Calculations on an O atom (bonded to 1 In and 2 Zn; to 2 In and 2 Zn without the defect; 2.34 Å from the defect) at interstitial H (charge -1; as a hydroxyl; nearest metals Ga at 2.4 Å, Zn at 2.5 Å, In at 2.6 Å, Zn at 2.8 Å and Zn at 2.8 Å) in amorphous 1:3:2 indium-gallium-zinc oxide with r²SCAN (remark: such values missed their lab check; a learned potential made the glass; metals trap two of the electrons, and in HSE06 such forms are almost never as stable as charge +1) yield a C_Q(¹⁷O) of 5.27 MHz and an asymmetry η_Q of the quadrupole coupling tensor of 0.21.
Calculations on an O atom (neighbours Ga at 1.85 Å (which has 5 O), In at 2.05 Å (5 O), In at 2.12 Å (5 O); 2.39 Å from the defect) at an O vacancy (charge +2; the missing O was bonded to 3 In and 1 Ga; nearest metals In at 2.2 Å, Ga at 2.2 Å, In at 2.3 Å, In at 2.5 Å and In at 3.3 Å) in amorphous In-Ga oxide (In:Ga = 3:1) with HSE06 on r2SCAN geometries (remark: such values missed their lab check; a learned potential made the glass; the structure isn't a minimum in HSE06) yield a C_Q(¹⁷O) of 4.59 MHz and an asymmetry η_Q of the quadrupole coupling tensor of 0.20.